Simulation summary

Q: What does rev-vdW-DF2 give for Co/Si-terminated CoSi(100) with one Co atom 4.3 Å below the surface replaced by Zn?
A: The height of Zn relative to the top atomic plane of the clean surface is -4.33 Å, the distance of Zn from the ideal lattice position is 0.04 Å, the r(Zn–nearest Si) is 2.45 Å, the r(Zn–nearest Co) is 2.60 Å, the net Bader charge of Zn is 0.17 e and the maximal displacement magnitude among host atoms is 0.17 Å.

Q: What does rev-vdW-DF2 give for Zn substituting for one Si atom in the outermost atomic layer of Si-terminated NbSi2(10-12)?
A: The height of Zn relative to the top atomic plane of the clean surface is 0.23 Å, the distance of Zn from the ideal lattice position is 0.28 Å, the r(Zn–nearest Si) is 2.68 Å, the r(Zn–nearest Nb) is 2.72 Å, the net Bader charge of Zn is -0.10 e and the maximal displacement magnitude among host atoms is 0.08 Å.

Task: estimate the rev-vdW-DF2 result for substitutional Zn on one Si site 4.4 Å below the Si-terminated (112) surface of tetragonal MoSi2.
Answer: height of Zn relative to the top atomic plane of the clean surface -4.33 Å, distance of Zn from the ideal lattice position 0.04 Å, r(Zn–nearest Si) 2.59 Å, r(Zn–nearest Mo) 2.67 Å, net Bader charge of Zn 0.07 e and maximal displacement magnitude among host atoms 0.12 Å

Task: estimate the rev-vdW-DF2 result for the Mo(100) slab with a single Zn-for-Mo substitution at 3.0 Å depth.
Answer: height of Zn relative to the top atomic plane of the clean surface -3.07 Å, distance of Zn from the ideal lattice position 0.04 Å, r(Zn–nearest Mo) 2.72 Å, net Bader charge of Zn -0.09 e and maximal displacement magnitude among host atoms 0.16 Å